According to BEEF-vdW on rev-vdW-DF2 geometries, an ordered monolayer of the thiol C18H38S (R-SH → RS* + ½ H2, R = octadecyl) on pristine Re(0001) (areal density 5.08 nm⁻², 1-molecule supercell) (remark: not checked against measurements) has a SAM formation energy per molecule vs the unfunctionalized surface and gas-phase precursor (negative if exothermic) of -2.55 eV and a work function of the unfunctionalized surface of 5.23 eV.
At the GGA-PBEsol level, a two-monolayer pseudomorphic Zn film on Cu(100) (remark: the added element's arrangement is assumed) shows a WF of 4.5 eV.
According to B3LYP-D4/C-PCM, the second transition state in the aqueous cleavage of the Si-H bond of SiH2(SiH3)-H (a cluster model of silicon) by F⁻ with NH4⁺ (3 further explicit waters, etchant at 1 mol/L, its parts already together, associative path; at this point: Si-H breaks and H transfer) has a Si-H bond distance (bond to the leaving group) of 1.920 angstrom and a magnitude of the unstable-mode frequency of 596 1/cm.
According to r2SCAN on HSE06 geometries, Ga substituting for Zr (Ga(Zr)) in m-ZrO2 (charge +1, spin 1, about C1 symmetry, nucleus: O with 2 Zr at 2.06 to 2.11 Å and 1 O at 2.32 Å, 3.04 Å from the atom with the most spin) (remark: a lower, rearranged state exists) has a ¹⁷O quadrupolar coupling constant C_Q of -10.9 MHz and an integrated spin magnetization in the atom's Voronoi volume of 0.637 electrons.
According to HSE, the S-In pair (S(O)–In(Hf)) in baddeleyite-type HfO2 (most stable configuration of each charge state) (remark: not checked against measurements) has a charge-state +1 relaxation volume, Fermi level pinned to the valence band edge of 9.5 Å3, a ΔV_rel (q = +1, E_F = E_C) of 9.5 Å3, a change in formation energy per unit tensile biaxial strain in the (001) plane for charge state +1 with the Fermi level at the valence band maximum of -217 meV/% and a strain derivative of the defect formation energy under uniaxial tension along [100], charge state +1, Fermi level at the VBM of -52 meV/%.
At the r2SCAN on HSE06 geometries level, Ag substituting for Al (Ag(Al)) in α-Al2O3 (charge +1, spin 1/2, about C1 symmetry, nucleus: O with 4 Al at 1.84 to 2.01 Å, 4.22 Å from the atom with the most spin) (remark: in a test radical the isotropic part was over 25% off the all-electron value) shows an isotropic hyperfine interaction with the oxygen-17 nucleus of -7.29 MHz and an axial component of the ¹⁷O hyperfine tensor, (A∥ − A_iso)/2 of -3.73 MHz.
According to HISS, the vacancy-Si pair (Va(O)–Si(Hf)) in ordered Hf0.5Zr0.5O2 [Pc, #7] (2Hf+1Zr-coordinated O site (mean 2.11 Å), net spin polarization 1 μB in the +1 charge state and 0 μB in the 0 charge state, +1 state taken in its metastable configuration) (remark: it has rearranged away from the named sites; one charge is never the lowest (negative U); such values missed their lab check) has a free-to-bound emission linewidth at 0 K (electron capture in charge state +1) of 0.57 eV.
According to rev-vdW-DF2, Rh(EtCp) adsorbed on Rh(100) (remark: this method missed its lab check) has an E_form (ref. Rh(s), CH4(g), H2(g)) of 5.30 eV.
At the RPBE on rescaled r2SCAN geometries level, one I atom captured by the Ru monovacancy in cubic Ru-Al compound RuAl [Pm-3m, #221] (remark: not checked against measurements; the lowest interstitial has a host atom off its site, which may take a high barrier to reach; the small cell strains the interstitial, raising its energy) shows a log10 of the vacancy-to-host-atom ratio at which half of the iodine is trapped at 100 °C of -77.6, a log10 of the vacancy-to-host-atom ratio at which half of the iodine is trapped at 400 °C of -43.0 and a log10 of the vacancy-to-host-atom ratio at which half of the iodine is trapped at 800 °C of -27.0.
At the r2SCAN on HSE06 geometries level, Co substituting for Si (Co(Si)) in orthorhombic Si2N2O [Cmc21, #36] (charge -1, spin 2, about C1 symmetry, nucleus: Si with 1 O at 1.63 Å and 3 N at 1.68 to 1.73 Å, 3.01 Å from the atom with the most spin) (remark: the isotropic part lacks core polarization) shows a ²⁹Si isotropic hyperfine coupling constant of 2.83 MHz and an anisotropic ²⁹Si hyperfine constant b (A∥ = a + 2b) of -0.32 MHz.
At the rev-vdW-DF2 level, H2* → 2 H* on the (112) facet of tetragonal WSi2, Si-terminated and precovered with 9.6 Cl per nm² (A = 1.24 nm²) (remark: this method missed its lab check on clean surfaces' barriers; the barrier may be far too high, as the path may not begin at the reactant's lowest pose; the saddle has no imaginary mode on a rigid slab; the surface itself rearranges; counts from the reactant's rearranged layer; the search may have missed a lower arrangement of the layer; may include a further rebuilding of the surface; DFT didn't follow the whole path) shows an apparent activation barrier, referenced to the gas-phase reactant of 0.60 eV.
At the RPBE ΔSCF on r2SCAN+rVV10 geometries level, an N atom (in C8H20N2Si; bonded to 2 C and Si, and to Ru of the surface) of reacted SiH2(NEt2)2 (split into C8H20N2Si (on O and Ru) and 2 × H (on Ru)) on Ru(0001) with one hcp-bound O atom per four top-layer Ru atoms (2×2 periodicity) (adsorption density 0.57 nm⁻²) (remark: not checked against measurements; other products may be lower) shows a core-level N 1s binding-energy shift (relative to N bonded to 2 C and Si in gaseous SiH2(NEt2)2, after adding the adsorbate-free surface's work function) of 0.09 eV.